DFT results

Crystal & Space group & System & Theory & Remark & Result \\
\hline
intermetallic Co$_3$Ru$_2$Cu$_2$ & C2/m & - & PBEsol & - & mean density of states in a window of roughly ±0.2 eV centred on E$_F$ 1.166 states/eV per atom; degree of spin polarisation around E$_F$ -13.39 %; highest spin magnetic moment among all atomic sites 1.298 μB \\
intermetallic FeCoSn & P3m1 & - & r2SCAN & - & mean density of states in a window of roughly ±0.2 eV centred on E$_F$ 0.563 states/eV per atom; degree of spin polarisation around E$_F$ -31.07 %; highest spin magnetic moment among all atomic sites 2.954 μB \\
Ru3Ni3Ge2Si2 & Cm & +1% biaxial strain in the (010) plane & HSE06 & - & mean density of states in a window of roughly ±0.2 eV centred on E$_F$ 0.329 states/eV per atom; strain energy per atom 1.742 meV per atom; mean in-plane normal stress in the tension-positive convention 2.137 GPa \\
intermetallic CaLaAu$_2$Pb$_2$ & P$\bar{3}$m1 & - & PBEsol & - & mean density of states in a window of roughly ±0.2 eV centred on E$_F$ 0.401 states/eV per atom; Hill-averaged shear modulus G$_H$ 32.40 GPa; isotropic Young's modulus in the Voigt–Reuss–Hill (VRH) scheme 82.96 GPa; C$_{11}$ 138.4 GPa; C$_{12}$ 64.46 GPa; C$_{13}$ 36.63 GPa \\
Na2LiVH6 & Fm-3m & - & LDA (VWN) & - & mean density of states in a window of roughly ±0.2 eV centred on E$_F$ 0.643 states/eV per atom; degree of spin polarisation around E$_F$ 100 %; highest spin magnetic moment among all atomic sites 1.677 μB \\
Ta$_3$WB$_3$ (tantalum tungsten boride) & R3m & +0.75% uniaxial strain along [0001] & PBEsol & - & mean density of states in a window of roughly ±0.2 eV centred on E$_F$ 0.428 states/eV per atom; strain energy per atom 0.606 meV per atom; tension-positive uniaxial stress 2.081 GPa \\
Sc$_3$Zr$_3$MnSb$_2$ (scandium zirconium manganese antimonide) & P$\bar{6}$2m & - & PBEsol & - & mean density of states in a window of roughly ±0.2 eV centred on E$_F$ 1.212 states/eV per atom; degree of spin polarisation around E$_F$ 10.21 %; highest spin magnetic moment among all atomic sites 0.801 μB \\
intermetallic ZrAgGa & P6$_3$/mmc & on the lattice of ZrCuGa & HSE06 & - & mean density of states in a window of roughly ±0.2 eV centred on E$_F$ 0.561 states/eV per atom \\
Pb$_2$PtO$_2$F$_2$ & I4/mmm & on the lattice of Ba2PtO2F2 & OFR2 & - & mean density of states in a window of roughly ±0.2 eV centred on E$_F$ 0.474 states/eV per atom \\
SrCaPd$_2$Ga$_4$Si$_2$ & C2 & - & r²SCAN-L & - & mean density of states in a window of roughly ±0.2 eV centred on E$_F$ 0.283 states/eV per atom \\
Pd2AuCoSn4 & P-3m1 & - & PBEsol & - & mean density of states in a window of roughly ±0.2 eV centred on E$_F$ 0.579 states/eV per atom \\
intermetallic Sr$_2$PtAl & R3m & +1.2% biaxial strain in the (0001) plane & PBEsol & - & mean density of states in a window of roughly ±0.2 eV centred on E$_F$ 0.831 states/eV per atom; Fermi velocity averaged over the Fermi surface 4.104 10⁵ m/s; strain energy per atom 2.117 meV per atom; mean in-plane normal stress in the tension-positive convention 0.817 GPa \\
intermetallic BaIr$_2$Ga$_5$ & Immm & - & PBEsol & - & mean density of states in a window of roughly ±0.2 eV centred on E$_F$ 0.453 states/eV per atom; Hill-averaged shear modulus G$_H$ 35.79 GPa; isotropic Young's modulus in the Voigt–Reuss–Hill (VRH) scheme 88.55 GPa; Poisson's ratio (Hill) 0.237; polycrystalline longitudinal sound velocity 3.340 km s⁻¹; polycrystalline shear wave velocity 1.961 km s⁻¹ \\
RuPt & P4/mmm & - & GW (G0W0@PBE) & - & mean density of states in a window of roughly ±0.2 eV centred on E$_F$ 1.365 states/eV per atom; Fermi velocity averaged over the Fermi surface 4.696 10⁵ m/s \\
Lu$_4$CO$_3$ & Cmmm & - & vdW-DF-cx & - & mean density of states in a window of roughly ±0.2 eV centred on E$_F$ 0.259 states/eV per atom \\
CaCoNiGe$_2$ (calcium cobalt nickel germanide) & I$\bar{4}$m2 & - & r2SCAN & - & mean density of states in a window of roughly ±0.2 eV centred on E$_F$ 0.442 states/eV per atom; degree of spin polarisation around E$_F$ 16.35 %; highest spin magnetic moment among all atomic sites 1.076 μB; orbital magnetic moment of the most magnetic element 0.047 μB \\
MnCo$_2$Ir$_2$ZnGa$_2$ & P4mm & - & HSE06 & - & mean density of states in a window of roughly ±0.2 eV centred on E$_F$ 0.291 states/eV per atom; degree of spin polarisation around E$_F$ -24.64 %; highest spin magnetic moment among all atomic sites 3.974 μB \\
Sn2Pd2Nd & I4/mmm, #139 & -1% [100] uniaxial strain & HLE17 & doubtful & mean density of states in a window of roughly ±0.2 eV centred on E$_F$ 0.771 states/eV per atom; degree of spin polarisation around E$_F$ 17.74 % \\
Ti$_2$FeIr$_2$CuGa$_2$ & P$\bar{4}$m2 & -1% biaxial strain in the (001) plane & PBEsol+SOC & - & mean density of states in a window of roughly ±0.2 eV centred on E$_F$ 0.530 states/eV per atom; highest spin magnetic moment among all atomic sites 0.920 μB; largest absolute orbital contribution to an atom's magnetic moment 0.014 μB \\
CsLaTa$_2$O$_6$ (cesium lanthanum tantalum oxide) & Fm$\bar{3}$m & - & r2SCAN & - & mean density of states in a window of roughly ±0.2 eV centred on E$_F$ 0.299 states/eV per atom \\
ZrTeSe$_2$ & Pm & on the lattice of ZrTeS2 & MS-B86bl & - & mean density of states in a window of roughly ±0.2 eV centred on E$_F$ 0.187 states/eV per atom \\
OsSnPb & Ima2 & - & HSE06 & - & mean density of states in a window of roughly ±0.2 eV centred on E$_F$ 0.612 states/eV per atom \\
intermetallic W$_3$Co$_2$Cu$_3$ & P$\bar{6}$2m & - & r2SCAN & - & mean density of states in a window of roughly ±0.2 eV centred on E$_F$ 0.911 states/eV per atom \\
MoTlOF2 & P4/mmm & - & r2SCAN & - & mean density of states in a window of roughly ±0.2 eV centred on E$_F$ 0.509 states/eV per atom; degree of spin polarisation around E$_F$ -49.67 % \\